Within optPBE-vdW, Ta₈Au (space group I4/mmm, No. 139) is found to have a density of states within about 0.2 eV of the Fermi level of 0.822 states/eV per atom.